{"formula": "Tl2ReCl6", "sg": "No. 225", "xc": "r²SCAN+rVV10", "calculated density [g cm⁻³]": 5.81, "energy relative to the most stable decomposition products [meV atom⁻¹]": -108, "energy of cohesion [eV atom⁻¹]": 3.45}
{"formula": "YbZrOs4", "sg": "No. 164", "xc": "r2SCAN meta-GGA", "calculated density [g cm⁻³]": 16.62, "energy relative to the most stable decomposition products [meV atom⁻¹]": 5, "energy of cohesion [eV atom⁻¹]": 7.02, "DOS(EF) [per eV per atom]": 1.23}
{"formula": "KLiF2", "sg": "I-42d", "xc": "r²SCAN+rVV10", "mean atomic volume [Å³/atom]": 13}
{"formula": "cesium hexafluorobismuthate", "sg": "No. 225", "xc": "DFT (PBE)", "magnetization M [μB/atom]": 0.0}
{"formula": "TmO(OH)", "sg": "No. 31", "xc": "optB86b-vdW", "calculated density [g cm⁻³]": 7.63, "energy relative to the most stable decomposition products [meV atom⁻¹]": 34}
{"formula": "L10 martensite Ni2FeGa", "measured": "Ni2FeGa (orthorhombic martensite): saturation moment per atom = 0.792 μB (5 K)", "xc": "r2SCAN meta-GGA", "magnetization M [μB/atom]": 1.0}
{"formula": "ZnBrCl", "sg": "No. 25", "xc": "r²SCAN+rVV10", "formation energy from the elements [eV atom⁻¹]": -1.2}
{"formula": "YCuSe2", "sg": "No. 12", "xc": "HSE06 hybrid DFT", "computed band gap [eV]": 2.1}
{"formula": "Ba3Hf2GeO9", "sg": "No. 164", "xc": "r2SCAN meta-GGA", "calculated density [g cm⁻³]": 8.04, "energy relative to the most stable decomposition products [meV atom⁻¹]": 31, "energy of cohesion [eV atom⁻¹]": 6.46}
{"formula": "Pb2PtI6", "sg": "No. 14", "case": "nonmagnetic calculation", "xc": "r²SCAN+rVV10", "mean atomic volume [Å³/atom]": 36}
{"formula": "KTlHfCl6", "sg": "Pc", "xc": "HSEsol", "computed band gap [eV]": 4.7}
{"formula": "Fe2OBr4", "sg": "No. 12", "xc": "PBE+U", "mean atomic volume [Å³/atom]": 37}